First-principles data

r2SCAN+rVV10 gives BaCaAgBi (space group F-43m) an upper limit of the phonon spectrum of 156 1/cm, a highest zone-center longitudinal optical phonon frequency of 137 1/cm, a mean vibrational frequency of 80 1/cm, a first-moment Debye temperature of 153 K, a largest gap in the vibrational density of states (VDOS) of 11 1/cm and a zero-point energy of 14.9 meV atom⁻¹.